Calculated properties

According to DFT (PBEsol), Zn<sub>5</sub>MgSe<sub>2</sub>Te<sub>4</sub> (No. 156) (-1.2% isotropic strain within the (0001) plane) has an electron effective mass of 0.11 m_e.

At the GAM level, SnNiCo<sub>2</sub> (No. 123) (remark: doubtful) shows a Voigt–Reuss–Hill shear modulus of 53.59 GPa, a VRH Young's modulus of 142.0 GPa, a C11 of 172.8 GPa, a C12 of 156.2 GPa, a C13 of 99.93 GPa and a C33 of 173.0 GPa.